Simulation summary

LuVCd [I4mm] was studied in GGA-PBEsol (remark: not the ground state), where its average volume per atom equals 20.6 Å3/atom.

HfNiSi4 [#13] (at 12 gigapascals) was studied in r²SCAN, where its average volume per atom equals 13.0 Å3/atom.

Within GGA-PBE, wurtzite aluminium nitride is found to have a theoretical band-gap energy of 4.18 eV. In the lab, it shows a band gap of 6.2 eV (wurtzite, 300 K, direct).

monoclinic tungstia [#14] ((001) in-plane biaxial strain of +1.6%) was studied in LAK, where its theoretical minimum direct band gap equals 1.787 eV. Experiment gives unstrained WO3 (P21/c) a smallest direct gap of 3.5 eV (direct optical gap, photoelectrochemical).